r²SCAN predicts that IrNi6Cu5 (Immm) has a total magnetic moment per atom of 0.29 μB/atom.
r²SCAN gives tetragonal Fe₂CoPd₉ (P4/mmm) (sheared by +2.25% between the [001] and [100] axes) a total magnetic moment per atom of 1.01 μB/atom.
GGA-PBEsol gives tetragonal RuPd₈ (I4/mmm) (remark: doubtful: two programs disagree under PBEsol) a total magnetic moment per atom of 0.38 μB/atom.
GGA-PBEsol predicts that orthorhombic ScFeAl₂ (Cmcm) ((100)-layered antiferromagnetic order) has a total magnetic moment per atom of 0.00 μB/atom.
HSE predicts that MnAu2Ga (Fm-3m) (on the lattice of MnRh2Ga) has a total magnetic moment per atom of 1.06 μB/atom.
GGA-PBEsol predicts that trigonal KNiRhCl₆ (P312) has a total magnetic moment per atom of 0.22 μB/atom.
GGA-PBEsol gives trigonal Co₃CuInSb (P3m1) a total magnetic moment per atom of 0.18 μB/atom.
GGA-PBEsol predicts that rhombohedral TiAlO₃ (R3̄) has a total magnetic moment per atom of 0.20 μB/atom.
HSE gives rhombohedral AgNi₂IO₆ (R3) (biaxial ε∥ = +2%, (0001) plane) (remark: not the ground state) a total magnetic moment per atom of 0.40 μB/atom.
r²SCAN gives TiWMoCo (Imm2) (+1% uniaxial strain along [010], other dimensions held) a total magnetic moment per atom of 0.36 μB/atom.
r²SCAN predicts that Fe5Ni7 (Cmmm) has a total magnetic moment per atom of 1.59 μB/atom.
r²SCAN gives tetragonal BaMn₂Al₂ (I4/mmm) a total magnetic moment per atom of 0.00 μB/atom.
r²SCAN gives rhombohedral BiTiF₆ (R3̄) (+1.5% [0001] uniaxial strain, lateral dimensions fixed) a total magnetic moment per atom of 0.12 μB/atom.
HSE12s predicts that tetragonal HfFe₂Pd₉ (P4/mmm) (biaxial ε∥ = +1%, (110) plane) has a total magnetic moment per atom of 0.77 μB/atom.
r²SCAN predicts that monoclinic Co₂PdPtFe₈ (C2/m) has a total magnetic moment per atom of 2.27 μB/atom.
DFT-LDA predicts that orthorhombic WCo₅ (Cmmm) has a total magnetic moment per atom of 0.59 μB/atom.